Calculated properties

- Sn₂GeSeTe₂ in P3m1, No. 156, (112̄0) slab, 4.3 Å thick film: DFT (LDA) ionization energy 4.81 eV
- common salt, (110)-oriented film, thickness: approx. 8 Å: PBE+rVV10L ionization energy 6.36 eV
- SnSi in Pmma, No. 51: DFT-PBE lattice constant a 4.216 Å, lattice constant b 4.294 Å, lattice constant c 6.107 Å, density 4.410 g/cm³, mean distance to the nearest neighbour 2.540 Å, shortest distance between two atoms other than H 2.459 Å
- MoFeP in Pnma, No. 62, (010) slab, 5.5 Å thick film: DFT-PBEsol (remark: doubtful) surface energy 3.19 J/m²